Computed values

r²SCAN molecular dynamics predicts that the recoil ejection of Ti from the surface of TiN(100) in which 1.4 N per nm² have been replaced by O, from an initially bare slab (outward normal kick of 8.854 eV, Ti site with 4 Ti-N and 1 Ti-O bonds to the surface, 0.20 Å down from the uppermost atom, 0.71 nm² surface cell at 0 K, one trajectory) has a ΔE_pot at 9.01 fs of 0.95 eV, a ΔE_pot at 18.96 fs of 2.39 eV, a ΔE_pot at 28.37 fs of 3.95 eV, a ΔE_pot at 42.15 fs of 5.56 eV, a ΔE_pot at 58.84 fs of 6.55 eV and a ΔE_pot at 81.29 fs of 7.32 eV.